DFT results

NaRhH6 (Amm2) was studied in DFT-r2SCAN, where its QTAIM atomic charge q(H) equals -0.19 e.
K2NiH6 (Fm-3m) was studied in DFT-r2SCAN, where its QTAIM atomic charge q(H) equals -0.34 e.
Within DFT-r2SCAN, RuCs<sub>2</sub>H<sub>6</sub>Te (Cm) is found to have a QTAIM atomic charge q(H) of -0.23 e.
TcCsH<sub>8</sub> (Cc) was studied in DFT-r2SCAN, where its QTAIM atomic charge q(H) equals -0.23 e.
ReCsH<sub>8</sub> (C2/m) was studied in DFT-r2SCAN, where its QTAIM atomic charge q(H) equals -0.26 e.
Within DFT-r2SCAN, RuBaH<sub>8</sub> (I-4m2) is found to have a QTAIM atomic charge q(H) of -0.26 e.
Within DFT-r2SCAN, FeK<sub>2</sub>H<sub>7</sub> (Imm2) is found to have a QTAIM atomic charge q(H) of -0.34 e.
Within DFT-r2SCAN, Rh<sub>2</sub>NaH<sub>6</sub> (P-6m2) is found to have a QTAIM atomic charge q(H) of -0.22 e.
Within DFT-r2SCAN, Rh<sub>4</sub>Mg<sub>2</sub>H<sub>11</sub> (I4/mmm) is found to have a QTAIM atomic charge q(H) of -0.15 e.